compound; system; functional; remark; result
fcc Cu Σ5(310)[001] symmetric tilt grain boundary with substitutional Sc; areal density of 1 Sc per 0.20 nm² of interface, extension normal to the interface at 0 K, in-plane cell vectors frozen, 40-site bicrystal, minimum width 3.6 Å, interfaces 12 Å apart, strain relative to the Sc-free bicrystal length, tensile stress positive; r2SCAN; -; "normal stress (at 0% strain) -3.6 GPa; normal stress (at 3% strain) 1.8 GPa; normal stress (at 6% strain) 6.4 GPa; normal stress (at 9% strain) 10.5 GPa; normal stress (at 12% strain) 13.8 GPa; normal stress (at 15% strain) 16.1 GPa"
a perfect crystal of fcc Ir; pulled normal to (210) at 0 K with the lateral lattice held and no shear, in its smallest cell, which allows no slip, tension positive; r2SCAN; -; "normal stress (at 18% strain) 48.3 GPa; normal stress (at 18.75% strain) 48.2 GPa; normal stress (at 19.5% strain) 48.2 GPa; normal stress (at 21% strain) 48.1 GPa; normal stress (at 24% strain) 48.0 GPa; normal stress (at 27% strain) 48.0 GPa"
Cd on Al sites at the Σ9 (221)[1-10] STGB in fcc Al; areal density of 1 Cd per 0.48 nm² of interface, extension normal to the interface at 0 K, in-plane cell vectors frozen, 80-site bicrystal, minimum width 5.6 Å, interfaces 14 Å apart, strain relative to the Cd-free bicrystal length, tensile stress positive; RPBE; -; "normal stress (at 0% strain) -0.4 GPa; normal stress (at 3% strain) 2.3 GPa; normal stress (at 6% strain) 4.1 GPa; normal stress (at 9% strain) 5.5 GPa; normal stress (at 12% strain) 6.2 GPa; normal stress (at 12.75% strain) 5.5 GPa"
perfect crystal of hcp Ru; uniaxial extension normal to (10-11), 0 K, transverse dimensions held constant, no shearing, minimal periodic cell forbids slip, + = tension; RPBE; -; "normal stress (at 18% strain) 41.6 GPa; normal stress (at 18.75% strain) 41.6 GPa; normal stress (at 19.5% strain) 41.5 GPa; normal stress (at 21% strain) 41.2 GPa; normal stress (at 24% strain) 39.6 GPa; normal stress (at 27% strain) 37.4 GPa"
pristine CsCl-type NiAl crystal; uniaxial extension normal to (112), 0 K, transverse dimensions held constant, no shearing, minimal periodic cell forbids slip, + = tension; RPBE; -; "normal stress (at 18% strain) 22.7 GPa; normal stress (at 21% strain) 23.4 GPa; normal stress (at 24% strain) 23.6 GPa; normal stress (at 24.75% strain) 23.6 GPa; normal stress (at 25.5% strain) 23.6 GPa; normal stress (at 27% strain) 23.5 GPa"
Σ3 (110) twist grain boundary in bcc Mo; 39-site bicrystal, 2.7 Å wide at its narrowest, GBs every 15 Å, 450 eV basis cutoff, strained along the GB normal at 0 K with lateral lattice constants fixed, ε = 0 at the pristine bicrystal length, positive = tensile; RPBE; -; "normal stress (at 18% strain) 36.5 GPa; normal stress (at 18.75% strain) 36.9 GPa"
the Σ3 (111)[1-10] symmetric tilt grain boundary in CsCl-type RuAl; pulled along its normal at 0 K with the lateral lattice held, 28-site bicrystal 4.2 Å across at its narrowest with boundaries 12 Å apart, 450 eV cutoff, strain counted from the clean bicrystal's length, tension positive; r2SCAN; not fully relaxed; "normal stress (at 17.25% strain) 19.1 GPa; normal stress (at 18% strain) 18.3 GPa"